First-principles data

| compound | system | method | remark | s-channel spin population in the atom's projector augmented-wave sphere [electrons] | p component of the local spin magnetization in the PAW sphere [electrons] |
|---|---|---|---|---|---|
| low-density amorphous InGaZnO4 (4.75 g/cm³) | O atom (neighbours Ga at 1.82 Å (which has 4 O), Ga at 1.88 Å (4 O), In at 2.22 Å (4 O); 4.44 Å from the defect) at interstitial H (charge 0; as a hydroxyl; nearest metals Ga at 2.4 Å, Zn at 2.6 Å, In at 2.7 Å, Ga at 3.2 Å and Zn at 3.2 Å) | r²SCAN | a learned potential made the glass; it may ionize in a larger cell | 0.008 | 0.028 |